| crystal | symmetry | theory | remark | highest optical phonon frequency at Γ [cm^-1] |
|---|---|---|---|---|
| monoclinic Li13I17 | C2 | r2SCAN+D4 | without LO-TO splitting | 282 |
| triclinic ordered La2Gd2Cu2Zr0.5Ti0.5O10 | P-1 | r2SCAN+U | without LO-TO splitting | 764 |